With HSE06 hybrid DFT, we obtain for Sr₂Al₂O₅ (Ima2) a calculated least direct gap of 4.70 eV, a calculated band gap with spin-orbit coupling of 4.70 eV, a density of 4.61 g/cm³ and an energy above competing phases of 68 meV/atom.